Computed values

With vdW-DF-cx, we obtain for Li₄PCl [R3̄m] (ε_biax = -4.5% in the (0001) plane) a total energy per atom referenced to zero strain of 20.59 meV atom⁻¹ and an average in-plane stress (tensile positive) of -4.237 GPa. With HSE06@PBE, we obtain for an isolated sheet of InSb₃Te₆ a computed band gap of 0.55 eV. As measured, Na2S (Fm-3m) has a formation enthalpy of -364.8 kJ/mol, or -1.26 eV/atom (298 K). Calculations on Na2S [P63/mmc] with r²SCAN (remark: doubtful: it includes the strain energy of another functional's geometry) yield a formation energy of -1.19 eV/atom. Calculations on Ti₃TaNb₄Ru₈ [P4mm] (at 4 gigapascals) with r²SCAN yield a volume strain ε_V of -1.608 %. With LDA, we obtain for Al₄B₄Sb₅As₃ [P3m1] a formation energy of 0.15 eV/atom. Calculations on Pb₄As₂O [I4/mmm] with GGA-PBEsol (remark: without LO-TO splitting) yield a maximum zone-center phonon frequency (no LO-TO splitting) of 190 cm-1. Calculations on Rb₆GaAlO₆ [Cm] with MACE-MPA-0 (machine-learned potential) yield a K_0 of 32 GPa. Calculations on an isolated sheet of HfSnSe₂Te₂ (+1.5% in-plane biaxial strain) with PET-MAD-S 1.6 (machine-learned potential) yield a total energy per atom referenced to zero strain of 3.698 meV atom⁻¹ and a mean in-plane 2D stress (positive = tensile) of 0.864 N/m.